Relaxed structures from a DFT study of anatase TiO2 with 1 Bi for Ti and 1 interstitial H in 16 formula units; lowest arrangement found, stress-free

They can include metastable forms, forms that only their symmetry keeps from distorting, and reference structures, such as a clean host or a free molecule. Many lattices were held, and may come from another functional. Learned potentials proposed many of the starting structures, and made any amorphous part.

A crystal, started in the anatase structure (1 Bi, 1 H, 32 O and 15 Ti atoms), loosely relaxed in PBEsol with the lattice free:
49
Lattice="7.6298 -0.0006 -0.002 -0.0006 7.5476 0.0496 -0.0022 0.0604 9.8997" pbc="T T T"
H 1.907 1.374 0.015
Ti 3.857 3.809 0.028
Ti 7.589 3.809 0.028
Ti 3.945 0.008 0.156
Ti 7.5 0.008 0.156
O 5.721 7.51 0.166
O 3.88 1.957 0.472
O 7.565 1.957 0.471
O 0.158 5.7 0.47
O 3.657 5.699 0.469
O 3.849 3.822 2.029
O 7.595 3.823 2.028
O 3.841 0.035 2.105
O 7.603 0.035 2.105
Ti 3.83 1.932 2.479
Ti 7.613 1.932 2.478
Ti -0.001 5.678 2.51
Ti 3.814 5.677 2.508
O 1.907 1.915 2.769
O 1.907 5.715 2.836
O 5.722 1.959 2.885
O 5.722 5.673 2.889
O 3.843 1.931 4.429
O 7.603 1.931 4.429
O 3.844 5.713 4.451
O 7.602 5.714 4.451
Ti 1.908 2.078 4.745
O 1.908 3.819 4.81
Ti 1.909 5.738 4.788
Ti 5.723 1.983 4.868
Ti 5.723 5.691 4.884
O 1.908 7.571 5.188
O 5.723 0.061 5.34
O 5.724 3.837 5.364
O 1.906 2.153 6.741
O 1.91 5.403 6.724
O 5.72 1.976 6.898
O 5.719 5.692 6.911
Ti 5.718 0.065 7.253
Ti 5.721 3.843 7.417
Bi 1.903 7.561 7.404
Ti 1.907 3.781 7.561
O 3.844 3.816 7.933
O 7.598 3.818 7.931
O 4.073 0.067 8.086
O 7.363 0.067 8.087
O 1.906 3.746 9.471
O 5.721 3.976 9.479
O 1.905 0.456 9.783

A crystal, started in the anatase structure (BiTi15HO32), relaxed in PBEsol with the lattice free:
{"group": "Pm", "cell": {"a": 7.544, "b": 7.596, "c": 9.914, "beta": 90.43}, "sites": [["Bi", "1a", 0.5013, 0, 0.9888], ["H", "1b", 0.3078, 0.5, 0.2407], ["O", "1a", 0.2106, 0, 0.9282], ["O", "1a", 0.26, 0, 0.5312], ["O", "1a", 0.5006, 0, 0.7655], ["O", "1a", 0.5111, 0, 0.2335], ["O", "1a", 0.7436, 0, 0.5284], ["O", "1a", 0.7857, 0, 0.9226], ["O", "1a", 0.9844, 0, 0.2058], ["O", "1a", 0.9963, 0, 0.726], ["O", "1b", 0.0048, 0.5, 0.7928], ["O", "1b", 0.0277, 0.5, 0.2072], ["O", "1b", 0.2479, 0.5, 0.5387], ["O", "1b", 0.2527, 0.5, 0.9495], ["O", "1b", 0.4384, 0.5, 0.2378], ["O", "1b", 0.5026, 0.5, 0.7945], ["O", "1b", 0.7589, 0.5, 0.9468], ["O", "1b", 0.7624, 0.5, 0.5418], ["O", "2c", 0.0024, 0.2481, 0.4532], ["O", "2c", 0.2484, 0.2334, 0.2957], ["O", "2c", 0.2523, 0.2542, 0.6961], ["O", "2c", 0.5035, 0.259, 0.4586], ["O", "2c", 0.5218, 0.2792, 0.0673], ["O", "2c", 0.7488, 0.2549, 0.696], ["O", "2c", 0.7527, 0.2735, 0.2956], ["O", "2c", 0.9998, 0.254, 0.0506], ["Ti", "1a", 0.2265, 0, 0.7291], ["Ti", "1a", 0.7419, 0, 0.7253], ["Ti", "1a", 0.9964, 0, 0.0127], ["Ti", "1b", 0.004, 0.5, 0.9977], ["Ti", "1b", 0.2506, 0.5, 0.7412], ["Ti", "1b", 0.5023, 0.5, 0.9903], ["Ti", "1b", 0.7563, 0.5, 0.745], ["Ti", "2c", 0.0048, 0.2531, 0.2517], ["Ti", "2c", 0.253, 0.2495, 0.4988], ["Ti", "2c", 0.5076, 0.2424, 0.2631], ["Ti", "2c", 0.7563, 0.2546, 0.4991]]}

A crystal, started in the anatase structure (BiTi15HO32), relaxed in r2SCAN+rVV10 with the lattice free:
{"group": "Pm", "cell": {"a": 7.555, "b": 7.604, "c": 9.887, "beta": 90.31}, "sites": [["Bi", "1a", 0.4982, 0, 0.9889], ["H", "1b", 0.3129, 0.5, 0.2428], ["O", "1a", 0.209, 0, 0.9284], ["O", "1a", 0.2595, 0, 0.5309], ["O", "1a", 0.4993, 0, 0.7651], ["O", "1a", 0.5161, 0, 0.2351], ["O", "1a", 0.7436, 0, 0.528], ["O", "1a", 0.7819, 0, 0.9238], ["O", "1a", 0.9828, 0, 0.2057], ["O", "1a", 0.9951, 0, 0.727], ["O", "1b", 0.0046, 0.5, 0.792], ["O", "1b", 0.0286, 0.5, 0.2072], ["O", "1b", 0.2478, 0.5, 0.5378], ["O", "1b", 0.2524, 0.5, 0.9498], ["O", "1b", 0.4415, 0.5, 0.2408], ["O", "1b", 0.5024, 0.5, 0.7935], ["O", "1b", 0.7585, 0.5, 0.9471], ["O", "1b", 0.7631, 0.5, 0.5416], ["O", "2c", 0.0028, 0.2476, 0.4533], ["O", "2c", 0.2493, 0.2321, 0.2946], ["O", "2c", 0.2516, 0.2541, 0.6963], ["O", "2c", 0.5038, 0.2583, 0.4592], ["O", "2c", 0.5204, 0.2794, 0.0668], ["O", "2c", 0.7485, 0.2546, 0.6965], ["O", "2c", 0.7534, 0.2755, 0.2952], ["O", "2c", 0.9989, 0.2539, 0.0497], ["Ti", "1a", 0.2252, 0, 0.7294], ["Ti", "1a", 0.7409, 0, 0.7258], ["Ti", "1a", 0.9938, 0, 0.0116], ["Ti", "1b", 0.0042, 0.5, 0.9975], ["Ti", "1b", 0.2501, 0.5, 0.7409], ["Ti", "1b", 0.5027, 0.5, 0.9897], ["Ti", "1b", 0.7562, 0.5, 0.745], ["Ti", "2c", 0.0056, 0.253, 0.2513], ["Ti", "2c", 0.2534, 0.2492, 0.4984], ["Ti", "2c", 0.5092, 0.2422, 0.2631], ["Ti", "2c", 0.7569, 0.2546, 0.4991]]}

A crystal, started in the anatase structure (BiTi15HO32), relaxed in LDA with the lattice free:
{"group": "Pm", "cell": {"a": 7.473, "b": 7.529, "c": 9.831, "beta": 90.33}, "sites": [["Bi", "1a", 0.4998, 0, 0.9888], ["H", "1b", 0.2977, 0.5, 0.231], ["O", "1a", 0.208, 0, 0.9277], ["O", "1a", 0.2633, 0, 0.5313], ["O", "1a", 0.4984, 0, 0.7658], ["O", "1a", 0.5146, 0, 0.235], ["O", "1a", 0.7409, 0, 0.5272], ["O", "1a", 0.7837, 0, 0.9223], ["O", "1a", 0.9832, 0, 0.2073], ["O", "1a", 0.9952, 0, 0.7245], ["O", "1b", 0.0051, 0.5, 0.7943], ["O", "1b", 0.0365, 0.5, 0.2079], ["O", "1b", 0.2456, 0.5, 0.539], ["O", "1b", 0.2534, 0.5, 0.9508], ["O", "1b", 0.4307, 0.5, 0.2275], ["O", "1b", 0.5027, 0.5, 0.7959], ["O", "1b", 0.7586, 0.5, 0.9481], ["O", "1b", 0.7668, 0.5, 0.5428], ["O", "2c", 0.003, 0.2458, 0.4536], ["O", "2c", 0.2499, 0.2307, 0.2958], ["O", "2c", 0.2529, 0.2542, 0.6967], ["O", "2c", 0.5038, 0.2645, "11/24"], ["O", "2c", 0.5287, 0.277, 0.0676], ["O", "2c", 0.7471, 0.2549, 0.6965], ["O", "2c", 0.7537, 0.2781, 0.2959], ["O", "2c", 0.9976, 0.2538, 0.0512], ["Ti", "1a", 0.2284, 0, 0.7289], ["Ti", "1a", 0.7428, 0, 0.7248], ["Ti", "1a", 0.9941, 0, 0.0132], ["Ti", "1b", 0.0038, 0.5, 0.9981], ["Ti", "1b", 0.2517, 0.5, 0.7425], ["Ti", "1b", 0.5027, 0.5, 0.994], ["Ti", "1b", 0.7556, 0.5, 0.7461], ["Ti", "2c", 0.0042, 0.2528, 0.2523], ["Ti", "2c", 0.2534, 0.2499, 0.499], ["Ti", "2c", 0.5066, 0.2433, 0.2626], ["Ti", "2c", 0.7562, 0.255, 0.4991]]}
